According to HSE06 on r²SCAN+rVV10 geometries, Gd,Ga-codoped m-Hf0.5Zr0.5O2 (P21/c), 6.25% Gd and 6.25% Ga per cation site, compensating V_O on 3.12% of O sites (cell and ions relaxed to zero stress, single Hf14Zr14Gd2Ga2O62 SQS cell) (remark: not checked against measurements) has an E − E_Pca2_1 of -46.8 meV per formula unit.
According to unimolecular rate theory on PBE0-D3(BJ), gaseous SiH3OH (partial pressure 10 Pa in 100 Pa of N2) (remark: the same calculation in ωB97M-V missed its lab check on main-group rates) has a log10 of the summed rate of all one-step unimolecular decomposition pathways in s⁻¹ at 100 °C of -22.6, a log10 of the summed rate of all one-step unimolecular decomposition pathways in s⁻¹ at 200 °C of -15.0, a log10 of the summed rate of all one-step unimolecular decomposition pathways in s⁻¹ at 300 °C of -10.1, a log10 of the summed rate of all one-step unimolecular decomposition pathways in s⁻¹ at 400 °C of -6.6 and a temperature where the summed rate of all one-step unimolecular decomposition channels equals 0.01 s⁻¹ of 610 °C.
At the HSE06 on r²SCAN geometries level, an H atom (neighbours Zn at 1.62 Å (which has 3 O), Zn at 1.70 Å (4 O); nearest O at 2.48 and 2.66 Å) at interstitial H (charge -1; as H on metal; nearest metals Zn at 1.6 Å, Zn at 1.7 Å, In at 3.2 Å, In at 3.4 Å and Zn at 3.4 Å) in low-density a-InGaZnO4 (ρ = 5.53 g/cm³) (remark: such values missed their lab check, which had only other elements; a learned potential made the glass; usually not the lowest form at this charge) shows a quadrupolar coupling C_Q(²H) of 0.063 MHz and an EFG asymmetry parameter η of 0.49.
At the r²SCAN-D4/SMD//B3LYP-D4 level, the reaction in which H2O2 oxidises the Ge–Ge bond of the germanium model fragment GeH2F-GeH3 in an aqueous medium (concerted oxidation pathway, an alternative to the lowest one located, 3 additional explicit waters, etchant concentration 1 mol/L) (remark: this method missed its lab check; ωB97M-V's barriers for Ge and SiGe are far above those from measured etch rates) shows an overall free-energy barrier ΔG‡ (25 °C, largest climb from the reactants or any earlier minimum) of 90.5 kJ mol⁻¹.
According to PBE0-D3(BJ)//ωB97X-D3(BJ), the gas-phase bond fission of OsO2F2 yielding OsO2F + F (remark: not checked against measurements) has a ΔE_diss(0 K) of 3.35 eV.
At the LDA level, polar orthorhombic (Pca21) ZrO2 with Mg on 3.12% of the cation sites and compensating vacancies on 1.56% of the O sites ((111)-oriented film at 0% epitaxial strain, biaxial, one Zr31MgO63 special quasirandom structure, uniform switching in which polar layers become spacers and vice versa) (remark: the same calculation in r2SCAN+rVV10 missed its lab check; real films switch at far lower fields) shows an intrinsic switching field from the maximum slope of the energy path, forward of 9.1 MV/cm and an intrinsic coercive field from the maximum slope of the switching path, backward of 6.7 MV/cm.
According to LDA, polar orthorhombic (Pca21) Hf0.5Zr0.5O2 with Lu on 6.25% of the cation sites and compensating vacancies on 1.56% of the O sites ((001)-oriented film, ε = +2% (biaxial), one Hf15Zr15Lu2O63 special quasirandom structure, monodomain, x1 along the long cell axis, x3 along P referenced to fluorite) (remark: not checked against measurements) has a d33,f along the film normal of -5.64 pm/V.
According to optB88-vdW//rev-vdW-DF2, the reaction CH3N* → CH3* + N* on Si-terminated C54-TiSi2(111) (remark: the same calculation in rev-vdW-DF2 missed its lab check) has an activation energy (Ea) relative to the adsorbed reactant state of 1.53 eV.